Computed values

At the harmonic transition-state theory on optB88-vdW//rev-vdW-DF2 level, the elementary step Mo(NH2)(HF)F4* → Mo(NH2)F4* + HF* on the Mo/N termination of β-Mo2N(001) (remark: the same calculation in rev-vdW-DF2 missed its lab check on barriers; the program warned about an electronic state; no saddle, as the path falls straight to the products; a reactant or product has no intact minimum; further bonds break past the saddle) shows a log10 of the backward rate constant in site⁻¹ s⁻¹ at 300 °C and unit coverages of -6.4.
According to HSE06, Pd5Al3 (space group #55) (r2SCAN-relaxed structure, c < a < b) has a Sharvin conductance per unit area through the (111) plane of 0.434 ×10¹⁵ S/m².
At the r2SCAN level, Mn on Sc's site at the coherent twin boundary on (111) in scandium trialuminide (Al3Sc) (space group #221) shows a local magnetic moment on Mn in the site adjacent to the fault plane of 3.55 μ_B and a local magnetic moment on Mn in the bulk-like region away from the fault of 3.48 μ_B.
According to PBE0-D3(BJ)/SMD//B3LYP-D4, the aqueous cleavage of the Ge-Ge bond of GeH2(GeH3)-GeH3 (a cluster model of germanium) by F⁻ with NH4⁺ (direct mechanism with no adduct intermediate, 3 additional explicit waters, preformed etchant complex at 1 mol/L) (remark: this method missed its lab check; ωB97M-V's barriers for Ge and SiGe are far above those from measured etch rates) has a ΔG‡(25 °C, largest rise from reactants or any earlier minimum) of 157.8 kJ/mol and a log10 of the pseudo-first-order Eyring rate constant per bond in s⁻¹ at 25 °C and 1 mol/L preassociated etchant of -14.8.